DFT results

TASK on r2SCAN geometries run on 4H-SiC (P63mc) at a substitutional Te doping level of 3.8×10²⁰/cm³ (0.781% of C lattice sites), periodic dopant array (neutral), hexagonal site, first shell 4 Si, lattice not relaxed for doping (undoped r2SCAN), Cs point group at the site, without SOC (remark: not checked against measurements; another form is close in energy, and other methods may prefer it) finished: theoretical mean energy of the lowest dopant-induced gap band relative to the valence-band maximum = 0.12 eV, theoretical minimum energy of the lowest impurity band in the band gap, measured from the valence band maximum = -0.02 eV, theoretical maximum energy of the lowest defect band in the gap above the valence band edge = 0.31 eV, filling of the lowest impurity band in the gap = 100 %, percentage of the lowest impurity band in the gap residing on Te = 18 %, tellurium-neighbour weight of the lowest impurity band in the gap = 4 %
r2SCAN on r2SCAN+rVV10 geometries run on 2H-WSe2 (P63/mmc) with a substitutional Ru_W density of 6.7×10²⁰ cm⁻³ (4.17% of the W sublattice), layered bulk, q = 0 dopants in a periodic supercell, cell fixed at the host r2SCAN+rVV10 lattice, dopant site mm2, spin-orbit coupling not included (remark: not checked against measurements; another form is close in energy, and other methods may prefer it) finished: theoretical mean energy of the lowest dopant-induced gap band relative to the valence-band maximum = 0.52 eV, theoretical minimum energy of the lowest impurity band in the band gap, measured from the valence band maximum = 0.42 eV, theoretical maximum energy of the lowest defect band in the gap above the valence band edge = 0.57 eV, filling of the lowest impurity band in the gap = 100 %, percentage of the lowest impurity band in the gap residing on Ru = 20 %, ruthenium-neighbour weight of the lowest impurity band in the gap = 12 %
DFT-r2SCAN run on Se-substituted In2O3 (Ia-3, 6.25% of the In sublattice, dopant concentration 1.9×10²¹ cm⁻³), neutral dopant in a periodic supercell, site coordinated by 6 O, undoped r2SCAN lattice parameters, site symmetry 1, without SOC (remark: not checked against measurements; another form is close in energy, and other methods may prefer it) finished: theoretical mean energy of the lowest dopant-induced gap band relative to the valence-band maximum = 0.08 eV, theoretical minimum energy of the lowest impurity band in the band gap, measured from the valence band maximum = 0.03 eV, theoretical maximum energy of the lowest defect band in the gap above the valence band edge = 0.14 eV, filling of the lowest impurity band in the gap = 100 %, percentage of the lowest impurity band in the gap residing on Se = 0.0 %, selenium-neighbour weight of the lowest impurity band in the gap = 32 %